AlGa2N3 (Imm2, #44) was studied in DFT (PBEsol), where its hole conductivity effective mass (directional harmonic mean) equals 0.466 m_0. ordered Mg0.5Cd0.5S0.5Se0.5 (R3m, #160) (+0.75% [11-20] uniaxial strain) was studied in DFT (PBEsol), where its hole conductivity effective mass (directional harmonic mean) equals 0.391 m_0, its energy relative to the unstrained structure equals 0.181 meV atom⁻¹ and its uniaxial stress (tension positive) equals 0.346 GPa.